Computed values

HSEsol predicts that the Hf-Mg pair (Hf(In)–Mg(In)) in bixbyite diindium trioxide (lowest-energy structure taken separately for each charge) (remark: the supercell may bias an open shell's anisotropy; not checked against measurements) has a minimum eigenvalue of the elastic dipole tensor P(q = +1), electron chemical potential at the VBM (positive for a defect that expands the host) of -7.3 eV, a median eigenvalue of Pij for q = +1 and EF = Ev (positive = lattice expansion) of -5.4 eV and a P_max(q = +1, EF = E_VBM), largest eigenvalue of the elastic dipole tensor (positive = expansion) of -2.4 eV.
ωB97X-D3(BJ) gives the insertion channel of the gas-phase SiF2 + Si(CH3)4 reaction leading to CH3Si(CH3)2SiF2CH3 a R_Si–C (reacting bond in reactant 1) of 1.88 Å, a Si-C Mayer BO (reacting bond, reactant 1) of 1.12 and a first reactant's Hirshfeld charge on silicon of 0.39 e.
PBEsol ΔSCF on r²SCAN+rVV10 geometries gives a C atom (bonded to 3 H and N; one of 4 alike) of intact adsorbed SiH2(NMe2)2 on amorphous HfO2 with 6.7 OH groups/nm² (θ = 0.84 nm⁻²) (remark: not checked against measurements; one small patch, and a learned potential made the glass) a core-level C 1s binding-energy shift (relative to C bonded to 3 H and N in gaseous SiH2(NMe2)2) of -1.20 eV.
optB86b-vdW on r²SCAN geometries gives Sb diffusion via vacancies in zirconium boride (ZrB2) (P6/mmm) (substitutional on the Zr site, paired with a Zr vacancy, chemical potentials limited by the elemental phases or spontaneous vacancy formation, competing compounds neglected) (remark: the same calculation in r2SCAN missed its lab check; may not be converged with the cell's size; an upper bound; diffusion in real samples may be far faster) an activation energy for diffusion including vacancy formation in the zirconium-rich limit of 9.69 eV and an activation energy for diffusion including vacancy formation in the boron-rich limit of 6.53 eV.